First-principles data

formula; functional; remark; result
Ti3Ca on an a-SiO2 substrate; r2SCAN with HSE06 band edges; "a learned potential made the glass; doubtful"; p-type SBH 6.264 eV
F-43m CdSe(110) on Fm-3m CaO(100); r2SCAN+rVV10; -; "separation work 0.42 J/m^2; shortest interfacial contact distance 2.28 Å; interfacial dipole energy 1.57 eV"